Simulation summary

At the HSE12s+SOC level, ZnAuLa [No. 62] shows a calculated band gap of 0.00 eV. According to WC, Y2Ir2Co [Immm] has a density of states within about 0.2 eV of the Fermi level of 1.076 states/eV per atom, a spin polarisation near the Fermi level of -42.07 % and a largest spin moment on one atom of 1.133 μB. At the MACE-MPA-0 (machine-learned potential) level, Rb₂KCu₃Sb₂ [R3̄m, #166] shows a lowest optical phonon at the zone centre (negative if imaginary) of -52.19 cm⁻¹. At the EAM (force field) level, Pt2AgCu3 [P4/mmm] (remark: without LO-TO splitting) shows a top optical phonon of 233 cm⁻¹.